Simulation summary

crystal & symmetry & functional & density of electronic states g(E) within roughly 0.4 eV on either side of the Fermi level [states/eV per atom] \\
\hline
La$_{12}$PdAuIn$_{4}$ & P-62m & PBEsol & 1.197 \\
TaV$_{3}$Co$_{4}$Ge$_{4}$ & Pm & r2SCAN & 0.712 \\